[DFT (r2SCAN)] titanium monosilicide (Pnma, No. 62), solute Fe atoms, chemical-potential range limited by precipitation of the pure elements or by vacancies forming spontaneously, without other compounds as competing phases (remark: this method missed its lab check): activation energy for Ti-vacancy-mediated diffusion at equilibrium under Ti-rich conditions, referenced to the most stable site = 8.50 eV, Q (V_Ti mechanism, equilibrium, Si-rich, from the most stable site) = 4.69 eV
[r2SCAN on r2SCAN+rVV10 geometries] α-cristobalite SiO₂(101) with 4.9 Q³ silanols/nm², Ni atom (in HNiS; bonded to S, and to 2 O of the surface) of the adsorbed product of the step O-Ni(C5H5)* + H2S → O-Ni(SH)* + CpH (earlier: NiCp2 binds at O-H and loses Cp as CpH), θ = 0.61 nm⁻² (remark: the product may have lower forms): ground-state Bader charge of Ni = 1.01 e, Ni local magnetic moment (spin part, ground state) = 1.57 Bohr magnetons
[r2SCAN on r2SCAN+rVV10 geometries] a-WO₃, reaction W-O + NH3 → W-NH2 + H-O of one molecule with one W-O bond, at one typical W–O bond of length 1.69 Å, with 6 O on the attacked W and 1 W on the leaving O (remark: barely checked against measurements; a learned potential made the glass; other bonds change too; its cells are open ones, with large voids; probably about 0.2 eV too low, to judge by coupled cluster on molecules; the search is unsure in glasses with a metal; includes the molecule's move from another atom, where it may react more easily; the attacked bond doesn't fully break): reaction barrier measured from the molecule's most stable state beside the bond = 2.19 eV
[HSE06 on r2SCAN geometries] a-InGaZnO (In:Ga:Zn = 2:3:1), O atom (bonded to 3 In and 1 Zn; to 3 In without the defect; 3.28 Å from the defect) at interstitial H (charge +1; as a hydroxyl; nearest metals Ga at 2.5 Å, In at 2.6 Å, Zn at 2.7 Å, In at 2.8 Å and Ga at 2.8 Å) (remark: such values missed their lab check; a learned potential made the glass): ¹⁷O quadrupole coupling C_Q (eQV_zz/h) = 1.40 MHz
[harmonic transition-state theory on RPBE//rev-vdW-DF2] reaction Ni(acac)2* → Ni(acac)* + acac* on Al/Ni-terminated NiAl(110) precovered with 7.3 CH3 per nm², 1.64 nm² cell, acac: acetylacetonate (remark: the layer rearranges into a higher form than its reference, and a lower one may exist; getting through the layer probably has a higher barrier; DFT didn't follow the whole path; may be too fast, as any rise to the separated fragments isn't counted; the reactant is unbound in this method, so this means little): log10(k_1/s⁻¹), forward step, T = 200 °C = -5.5, log10(k_1/s⁻¹), forward step, T = 300 °C = -2.3, log10(k_1/s⁻¹), forward step, T = 400 °C = -0.1
[DFT (r2SCAN)] vanadium in place of an ruthenium atom in amorphous Ru₄₆W₂₈N₂₆, arithmetic mean over sites (remark: not checked against measurements; a learned potential made the glass; other atoms move most in some hops; some hops don't start from their lowest state; some hops differ from the host atom's; only 2 sites gave a value; sites were chosen for an easy hop of the host's atom): ΔE_a vs Ru self-diffusion, vacancy hop (barrier difference − binding) = -0.67 eV
[one-shot HSE06 on r2SCAN+rVV10 orbitals and geometries] free-standing (010) slab of monoclinic (P21/c) ZrO₂ with 5 cation layers, nothing adsorbed on either face (remark: not checked against measurements): surface energy γ (mean of both faces) = 1.3 J m-2, relative energy with the bulk monoclinic (P21/c) phase set to zero = 438.9 meV per cation
[DD-PBE0 on HSE06 geometries] beta-gallia (C2/m, No. 12), Ca_{Ga}-Zr_{Ga} associate, charge +1, spin 1/2, on the Ga site with 6 O at a mean 2.00 Å and the Ga site with 6 O at a mean 2.00 Å, about C1 symmetry, nucleus: O with 2 Ga at 1.91 to 2.07 Å and 1 Ca at 2.29 Å, with the most spin: ¹⁷O isotropic hyperfine coupling constant = -56.4 MHz, ¹⁷O anisotropic HFCC A_aniso (A∥ = A_iso + 2A_aniso) = -127 MHz, nuclear quadrupole coupling constant of ¹⁷O = -14.3 MHz, site spin magnetisation (Voronoi-cell integration) = 0.858 electrons
[r2SCAN ΔSCF on HSE06 geometries] a-Al₂O₃ on a-InGaZnO₄, O atom (bonded to 3 Al at 1.80 to 1.90 Å; 2.8 Å from the defect's centre; 1.0 Å into the amorphous Al2O3 from the interface) at an O vacancy with added F (charge +1; 0.9 Å into the amorphous Al2O3 from the interface) in a stack (remark: atoms' shifts narrowly missed their lab check; one small model of the interface; includes a wider rearrangement of the stack; atoms move off their sites): O 1s chemical shift from the average binding energy in the bulk-like region of the amorphous Al₂O₃ in the absence of the defect = 1.08 eV
[hybrid DFT (HSE06)] baddeleyite-type hafnium dioxide, Mg_{Hf}-N_{O} associate, charge 0, spin 1/2, on the O site with 3 Hf at a mean 2.08 Å, about C1 symmetry, nucleus: N with 1 O at 1.37 Å, 2 Hf at 2.21 to 2.24 Å and 1 Mg at 2.37 Å, part of the defect and with the most spin: atomic p spin population ρ_p (PAW sphere) = 0.475 electrons
[rev-vdW-DF2 on r2SCAN+rVV10 geometries] a-GeSe, reaction Ge-Se + H2O → Ge-OH + H-Se of one molecule with one Ge-Se bond, for the bond that gave the lowest TS in the search (remark: barely checked against measurements; a learned potential made the glass; probably about 0.2 eV too low, to judge by coupled cluster on molecules): reaction barrier measured from the molecule's most stable state beside the bond = 0.53 eV
[r2SCAN+rVV10] bare Ru(0001), band of the antisymmetric Ru-B stretch of B bonded to three Ru (mixed with the antisymmetric stretch of H bonded to B and Ru; the higher in wavenumber of 2 such; one mode per cell) at the reacting site after the step BH3 → BH2* + H*, 1.0 nm² cell (remark: the product may have lower forms): average length of the stretching bonds = 2.069 angstrom, Cartesian interatomic force constant along the bond = 8.1 eV/Å², share of the assigned vibration in the band = 77 %
[vdW-DF2] SiH₃(NiPr₂) on clean Pd(111), not dissociated, surface concentration 0.95E14 cm-2 (remark: the same calculation in r2SCAN+rVV10 missed its lab check; at best metastable, as a reacted form is lower in r2SCAN+rVV10): ΔE_ads (negative means binding) = -0.69 eV
[DFT (r2SCAN)] cubic BAs (F-43m), As on B's site next to a vacancy of B, in its lowest form at each charge (remark: not checked against measurements): defect relaxation volume in charge state -1 at E_F = E_VBM = 12.9 Å³, relaxation volume in charge state -1 with the Fermi level at the conduction band minimum = 14.1 Å³, minimum dE_f/dε over defect orientations for biaxial tensile strain in the (001) plane, q = -1, E_F at the VBM = -182 meV/%, largest (most positive) strain derivative of the formation energy among defect orientations, (001) biaxial tension, charge state -1, Fermi level at the valence band maximum = -160 meV/%, lowest slope of formation energy vs. tensile strain among defect orientations, uniaxial stress along [110], charge -1, Fermi level at the valence band maximum = -117 meV/%, max. dE_f/dε over orientations (uniaxial stress ∥ [110], tensile ε > 0, q = -1, E_F = E_VBM) = -62 meV/%
[r2SCAN ΔSCF on r2SCAN+rVV10 geometries] hydroxylated (0001) surface of hexagonal La₂O₃ with 10.0 OH groups per nm², S atom (in SH; bonded to H, and to 2 La of the surface; accepting an H bond from O) of the adsorbed product of the step OH* + H2S → SH* + H2O, θ = 0.83 nm⁻² (remark: its lab check passed, but had no case like this; one of several forms of this termination; the surface is metastable, as it has a lower form; the product may have lower forms; a little less sure, as it converged slowly): S 2p3/2 binding energy (referenced to the vacuum level of the adsorbate-free surface, calibrated to one measured line) = 165.32 eV
[DFT (r2SCAN)] amorphous Ga-Zn mixed oxide with a molar Ga-to-Zn ratio of 1:2, O atom (bonded to 4 Zn; 2.56 Å from the defect) at an O vacancy holding two H (charge +2; as one H on metal and a hydroxyl; the missing O was bonded to 4 Zn; nearest metals Zn at 1.8 Å, Zn at 1.9 Å, Zn at 2.1 Å, Zn at 2.4 Å and Zn at 3.4 Å) (remark: not checked against measurements; a learned potential made the glass; without the cell's charged background, about 0.2 eV higher per unit of positive charge; with the core hole its sign may differ): initial-state O 1s core-level binding energy shift relative to the O average in the defect-free film = -0.04 eV, ΔE_B(O 1s, initial state) with respect to the same site in the defect-free cell = 0.38 eV
[HSE06 ΔSCF on r2SCAN+rVV10 geometries] β-Si₃N₄(0001) slab terminated by 6.0 NH₂ and 6.0 NH per square nanometer of surface, Si atom (in a molecule with no bond to the surface; bonded to 2 H and 2 N) of intact adsorbed SiH2(NHtBu)2, θ = 0.67 nm⁻² (remark: its lab check passed, but had no case like this): Si 2p3/2 binding energy (referenced to the vacuum level of the adsorbate-free surface, calibrated to one measured line) = 105.19 eV, Si 2p3/2 core-level shift with respect to the substrate line = 0.51 eV
[hybrid DFT (HSE06)] a Si vacancy near the interface of SiO2 on 4H-SiC(1-100), 2.8 Å into the 4H-SiC from interface 1, at a site bonded to 4 C, Fermi level at the VBM of 4H-SiC, against Si (remark: one site in one model; the defect moves or rebonds away from this site; not checked against measurements): formation energy for a defect charge of +2 = 4.27 eV, formation energy for a defect charge of +1 = 5.43 eV, formation energy for a defect charge of 0 = 7.49 eV
[DD-PBE0 on HSE06 geometries] HZO (Pc, No. 7), Si_{Hf}-v_{O} associate, polar orthorhombic phase, Hf and Zr in alternate (001) planes, charge -1, spin 1/2, on the O site with 2 Hf and 1 Zr at a mean 2.11 Å, about C1 symmetry, nucleus: Si with 2 O at 1.72 to 1.73 Å, part of the defect and with the most spin: site spin magnetisation (Voronoi-cell integration) = 0.463 electrons
[PBEsol on HSE06 geometries] 2H-aluminum nitride, C_{N}-S_{N} associate, charge +1, spin 1/2, about Cs symmetry, nucleus: Al with 3 N at 1.87 to 1.89 Å and 1 C at 2.03 Å, 2.03 Å from the atom with the most spin: aluminum-27 nuclear quadrupole coupling eQV_zz/h = 7.97 MHz, site spin magnetisation (Voronoi-cell integration) = 0.063 electrons
[LC-ωPBE-D3(BJ)/SMD//B3LYP-D4] Si-Si bond cleavage in SiH(SiH₃)₂-SiH₃ (a cluster model of silicon) by HF₂⁻ in aqueous solution, 2 additional explicit water molecules, 1 M etchant, associative pathway, not the lowest path found (remark: this method missed its lab check): effective activation Gibbs energy at 25 °C (maximum rise above the lowest preceding minimum, reactants included) = 124.1 kJ/mol
[r2SCAN+rVV10] otherwise H-saturated Si(110) surface, band of the bend of SiH bonded to three Si (8 modes per cell) beside the reacting site before the step BCl3(g) → BCl2* + Cl* (at two bonded surface atoms (bare Si and bare Si)), computational cell 1.3 nm² in area: harmonic vibrational frequency (intensity-weighted average) = 630 cm-1, harmonic vibrational frequency upon H-to-D isotopic substitution = 475 cm-1
[harmonic transition-state theory on optB88-vdW//rev-vdW-DF2] the reaction MoCp(CO)2(NO)* → Mo(cyclo[CCHCHCHCH])(CO)2(NO)* + H* on Mo(110) precovered with 9.1 CO per nm², 1.75 nm² cell (remark: the same calculation in rev-vdW-DF2 missed its lab check on clean surfaces' barriers; the barrier may be too high, as the path starts above the reactants' lowest state; the layer rearranges into a higher form than its reference, and a lower one may exist; any barrier to entering the layer is left out; may be too fast, as any rise to the separated fragments isn't counted): log10 of the unblocked reaction probability per gas-surface encounter at 300 °C (no blocking by the layer) = 0.0
[ωB97M-V/SMD//B3LYP-D4] second intermediate in the aqueous cleavage of the Ge-O bond of Ge(OH)3-OSiH3 (a cluster model of SiGe's oxide) by oxalic acid, 3 further explicit waters, etchant at 1 mol/L, associative path; at this point: adduct: WBI(Ge–O_leaving) = 0.71, charge of the central Ge in Knizia's intrinsic atomic orbital scheme = 1.74 e, q_IAO(leaving O) = -0.98 e
[PBEsol on HSE06 geometries] wurtzite zinc(II) oxide (P6₃mc, No. 186), Ag_{Zn}-Li_{Zn} associate, charge -1, spin 1/2, about Cs symmetry, nucleus: Ag with 4 O at 2.02 to 2.31 Å, part of the defect and with the most spin: site spin magnetisation (Voronoi-cell integration) = 0.330 electrons
[r2SCAN on r2SCAN+rVV10 geometries] bare Ge(100), with buckled dimers (p(2×2)), surface Ge atom (bonded to 3 Ge, and to Si of the adsorbate; 0.5 Å below the adsorbate-free surface's top heavy atom) beside reacted Si2Cl6 (split into Cl5Si2 (on Ge) and Cl (on Ge)), coverage 0.78 per nm² (remark: other products may be lower): ground-state Bader charge of Ge = -0.08 e, QTAIM charge of Ge in the presence of the core hole, including the hole's charge = -0.56 e
[binary-encounter-Bethe (BEB) theory on G0W0 levels//ωB97X-D3(BJ)] gaseous PO2, name: phosphorus dioxide (remark: not checked against measurements): total electron-impact ionization cross section Q_ion(100 eV) = 5.62 Å², total electron-impact ionization cross section Q_ion(200 eV) = 4.76 Å², total electron-impact ionization cross section Q_ion(500 eV) = 2.94 Å², total electron-impact ionization cross section Q_ion(1000 eV) = 1.82 Å²
[PBEsol on HSE06 geometries] 4H-SiC (P63mc), Pd on Si's site, 4H polytype, charge +1, spin 1/2, on the hexagonal site of Si, about C3v symmetry, nucleus: C with 3 Si at 1.88 to 1.90 Å and 1 Pd at 2.02 Å, 3.38 Å from the atom with the most spin, mean of 3 alike: carbon-13 contact hyperfine coupling = 2.61 MHz, dipolar ¹³C hyperfine coupling constant T (A∥ = a_iso + 2T) = 5.01 MHz, site spin magnetisation (Voronoi-cell integration) = 0.052 electrons
[DFT (r2SCAN)] dinickel silicide (Pnma, No. 62), solute Os atoms, chemical-potential range limited by precipitation of the pure elements or by vacancies forming spontaneously, without other compounds as competing phases (remark: not checked against measurements): equilibrium E_a for interstitial diffusion from the ground-state site, Ni-rich = 5.09 eV, equilibrium E_a for interstitial diffusion from the ground-state site, Si-rich = 5.88 eV
[r2SCAN molecular dynamics] InP (F-43m), recoiling P atom, bonded to 4 In, 144-atom cell at 0 K, kicked about 3° off [110], 33° from pointing at a bonded neighbour, on a line that passes 0.2 Å from the P atom 4.2 Å ahead, one trajectory after a recoil of 17.2 eV: distance between the recoiling atom and its original site 4.38 fs into the recoil = 0.45 angstrom, distance between the recoiling atom and its original site 5.5 fs into the recoil = 0.56 angstrom, distance between the recoiling atom and its original site 7.84 fs into the recoil = 0.78 angstrom, distance between the recoiling atom and its original site 11.73 fs into the recoil = 1.11 angstrom, distance between the recoiling atom and its original site 17.72 fs into the recoil = 1.50 angstrom, distance between the recoiling atom and its original site 26.26 fs into the recoil = 2.05 angstrom
[DFT (r2SCAN)] a-InGaZnO (In:Ga:Zn = 1:1:4), Zn atom (bonded to 3 O and 1 H; to 4 O without the defect; 2.00 Å from the defect) at an O vacancy holding two H (charge +2; as one H on metal and a hydroxyl; the missing O was bonded to 2 In and 2 Zn; nearest metals In at 1.9 Å, Zn at 2.1 Å, Zn at 2.2 Å, Ga at 3.1 Å and In at 3.2 Å) (remark: not checked against measurements; a learned potential made the glass; without the cell's charged background, about 0.2 eV higher per unit of positive charge; with the core hole its sign may differ): initial-state Zn 1s core-level binding energy shift relative to the Zn average in the defect-free film = 0.88 eV, ΔE_B(Zn 1s, initial state) with respect to the same site in the defect-free cell = 0.91 eV
[a mean-field microkinetic model on optB88-vdW//rev-vdW-DF2 (worse than guessing on published processes)] thermal ALD of CuAl on Al/Cu-terminated η2-CuAl(001) (axes b < c < a) from Cu(hfac)2, then Al(CH3)3, then H2, doses: 10 Pa for 2 s then 100 Pa for 10 s then 100 Pa for 10 s, with 5 s purges, hfac: hexafluoroacetylacetonate (remark: this model missed its lab check; the precursor already loosens a ligand as it lands; the model has no sink for the precursor's carbon, so any that stays limits growth; saturation is unsure, as dense layers rebuild the surface; the cycles deposit an excess of the co-reactant's metal, with solid Al2O3 favoured; the co-reactant alone keeps depositing its own metal; not yet steady): net number of Al atoms deposited per unit area per cycle at 400 °C = 2.9 atoms/nm², net number of Cu atoms deposited per unit area per cycle at 400 °C = 0.0060 atoms/nm²